Simulation summary

TASK run on complex of one oxygen vacancy and 2 fluorine atoms near the a-La2O3/a-SiO2 interface, at a depth of 0.5 Å in amorphous La2O3 from interface 1 (remark: one site in one model; the same calculation in HSE06 missed its lab check) finished: E(0/-2) − E_V, with E_V of amorphous La2O3 = 3.44 eV